DFT results

formula & case & functional & remark & result \\
\hline
amorphous SiO$_{2}$ with 4.1 OH/nm² & band of the bend of OH bonded to Si (the highest in wavenumber of 3 such; one mode per cell) at the reacting site before the step O-H* + SiMe3Cl → O-SiMe3* + HCl, cell covering 1.5 square nanometres & r²SCAN+rVV10 & such values missed their lab check in r2SCAN+rVV10; one small patch, and a learned potential made the glass & harmonic normal-mode frequency 1084 cm^-1 \\
β-phase Si$_{3}$N$_{4}$ (0001) surface with areal densities of 6.0 NH$_{2}$/nm² and 6.0 NH/nm² & band of the bend of NH bonded to two Si (the lower in wavenumber of 2 such; one mode per cell) at the reacting site before the step N-H* + SiMe2(NMe2)2 → N-SiMe2(NMe2)* + HNMe2, cell covering 1.5 square nanometres & GGA-PBEsol & such values missed their lab check in r2SCAN+rVV10; less sure, as it couples to atoms that were held & harmonic normal-mode frequency 838 cm^-1 \\
Si (silicon) & bismuth substitutional paired with nitrogen in an interstitial position, charge 0, Cs symmetry, local vibrational mode: the highest of 3 & PBEsol at r²SCAN's lattice & - & ω$_{harm}$ (64-site cell, 1 k-point) 1002 cm^-1 \\
m-hafnium oxide & substitutional calcium impurity at the hafnium site paired with hydrogen in an interstitial position, charge -1, C1 symmetry, local vibrational mode: the highest of 3, mainly a stretch of O-H & RPBE at r²SCAN's lattice & rough, as the stretch pulls hard on its neighbours & mode frequency (harmonic) 2950 cm^-1 \\